First-principles data

We ran LAK on r²SCAN geometries on heavily sulfur-doped GaP (F-43m, 1.5×10²¹ dopant atoms/cm³ on 6.25% of the phosphorus sites) (periodic dopants in the neutral charge state, lattice vectors of the r2SCAN-relaxed undoped host, spin-orbit effects omitted) (remark: not checked against measurements) and found that its number of conduction electrons per impurity atom is 1.
When a V_Al-S_N pair in wurtzite aluminum nitride (P6₃mc) (charge +1, spin 3/2, about Cs symmetry, nucleus: Al with 4 N at 1.88 to 1.90 Å, 1.88 Å from the atom with the most spin) is calculated with HSE06 (remark: the ground state is unsure), the aluminum-27 nuclear quadrupole coupling eQV_zz/h is 3.54 MHz, the asymmetry parameter of the electric-field-gradient (EFG) tensor is 0.09, the net unpaired spin inside the atomic Voronoi polyhedron is -0.004 electrons, the N_s↑ − N_s↓ in the atom's PAW sphere is -0.003 electrons, the local p-channel spin population (PAW-sphere projection) is -0.006 electrons and the N_d↑ − N_d↓ in the atom's PAW sphere is 0.003 electrons.
When a C atom (in C3H8N; bonded to 3 H and N) of the adsorbed product of the step Hf(NEtMe)4 → Hf(NEtMe)3* + NEtMe* on bare monoclinic ZrO2(-111) (coverage 0.75 per nm²) is calculated with r²SCAN ΔSCF on r²SCAN+rVV10 geometries (remark: not checked against measurements; the product may have lower forms), the C 1s binding-energy shift relative to gas-phase Hf(NEtMe)4 (C bonded to 3 H and N), averaged over 4 atoms of this kind is -0.74 eV, the initial-state contribution to the C 1s core-level binding-energy shift relative to C bonded to 3 H and N in gaseous Hf(NEtMe)4, averaged over 4 such atoms is 0.41 eV and the final-state (screening) contribution to the C 1s core-level shift relative to C bonded to 3 H and N in gaseous Hf(NEtMe)4, a mean over 4 such atoms is -1.15 eV.
We ran rev-vdW-DF2 on NH₃ on Ru(0001) + 3.1 Me-amd/nm² precoverage (1.59 nm² cell, Me-amd: N,N'-dimethylacetamidinate) and found that its shortest adsorbate-to-substrate N–Ru bond distance is 2.18 Å and its r_max(N–H), adsorbate-internal bonds is 1.03 Å.